DFT results

With HSE06 on r2SCAN geometries, we obtain for an H atom (neighbours Zn at 1.65 Å (which has 3 O), Zn at 1.68 Å (3 O); nearest O at 2.71 and 2.74 Å) at an O vacancy holding two H (charge +1; as two H on metals; the missing O was bonded to 4 Zn; nearest metals Zn at 1.8 Å, Zn at 1.9 Å, Zn at 2.3 Å, Zn at 2.4 Å and Zn at 3.1 Å) in amorphous In-Zn oxide (In:Zn = 1:5) (remark: a learned potential made the glass; the structure isn't a minimum in HSE06; this form is never the stable one in HSE06) a s contribution to the local spin moment in the PAW sphere of 0.001 electrons.

With HSE06 on r2SCAN geometries, we obtain for a Ga atom (neighbours O at 1.83, 1.84 and 1.86 Å; nearest metal In at 2.94 Å; 1.67 Å from the defect) with the most spin in its sphere at an O vacancy (charge +1; the missing O was bonded to 2 In, 1 Ga and 1 Zn; nearest metals Ga at 1.7 Å, Zn at 2.0 Å, In at 2.5 Å, In at 2.9 Å and Ga at 3.2 Å) in low-density amorphous InGaZnO₄ (5.53 g/cm³) (remark: a learned potential made the glass; this form is never the stable one in HSE06) a s contribution to the local spin moment in the PAW sphere of 0.074 electrons, a p-orbital spin population in the atom's PAW sphere of 0.085 electrons and a d component of the site-projected spin magnetisation (PAW sphere) of 0.016 electrons.